{"compound": "InGaZnO4 (amorphous)", "system": "O atom (bonded to 1 In, 1 Ga and 1 Zn at 1.86 to 2.16 Å), quenched structure 7, no defects", "method": "LAK on r²SCAN geometries", "remark": "such values missed their lab check; a learned potential made the glass; the sign means little, as η is near 1", "¹⁷O C_Q [MHz]": -4.04}